We ran r2SCAN meta-GGA on TaNiPdPt (I-4m2) and found that its 5d-projected electron count per Pt site in the occupied bands is 8.9 and its platinum 5d band centre (filled states only, Fermi level at zero) is -4.18 eV.